formula	system	method	remark	adsorption energy (negative if bound) [eV]
GeEt4 adsorbed on α-cristobalite SiO2(101) with 4.9 single silanols per nm²	coverage 0.61 per nm², intact	r2SCAN+rVV10	this method missed its lab check	-0.61